Task: estimate the r²SCAN result for CdCsErTe3 [Cmcm].
Answer: enthalpy of formation -1.30 eV per atom

Task: estimate the r²SCAN result for C2GeTa3 [P63/mmc].
Answer: lowest antisite pair formation energy 3.92 eV

Task: estimate the r²SCAN+U result for Ba24CoO40V7 [Imm2] (remark: the magnetic order is undecided).
Answer: magnetic moment 0.11 μB/atom

Task: estimate the r²SCAN result for Lu5Pd4Si6 [C2/m].
Answer: enthalpy of formation -0.93 eV per atom

Task: estimate the r²SCAN+rVV10 result for Se4Tl3V [I-43m].
Answer: magnetic moment 0.00 μB/atom

Task: estimate the PBEsol result for BiAlTeO6 [P312].
Answer: mass per unit volume 6.80 g/cm³ and decomposition energy ΔEd (compound minus competing phases) -19 meV/atom

Q: What does r²SCAN give for CHfTi [C2/m]?
A: The surface energy of the most stable facet and termination in the C-rich limit is 1.81 J/m^2 and the C-rich-limit work function ϕ of the energetically favoured termination of the easiest-to-form face is 4.58 eV.

Task: estimate the r²SCAN result for ScInTe3 [Cmc21].
Answer: volume 34.4 A^3/atom

Task: estimate the r²SCAN result for a neutral N vacancy defect in KNPt [P42/mmc].
Answer: vacancy-induced Δμ_tot 2.88 Bohr magnetons

Task: estimate the HSE06 result for F40Mg7PbSb8 [P1].
Answer: computed energy gap including spin-orbit interaction 5.47 eV

Task: estimate the PBEsol result for Al3Sc2V [R-3m].
Answer: K0 101 GPa

Task: estimate the r²SCAN+rVV10 result for a (10-14)-oriented surface of Ge2SeTe [R-3m].
Answer: surface energy per unit area 0.32 J/m^2